First-principles data

compound; symmetry; theory; remark; formation enthalpy [eV/atom]
Mg3RhCu2; P-3m1; HSE06 hybrid DFT; doubtful: it includes the strain energy of another functional's geometry; -0.3
Hf2RhAl3; R-3m; DFT-LDA; doubtful: it includes the strain energy of another functional's geometry; -0.7
CoNiCu2; P3m1; MACE-MPA-0 (machine-learned potential); -; 0.0
YAgS2; C2/m; DFT-LDA; doubtful: it includes the strain energy of another functional's geometry; -1.4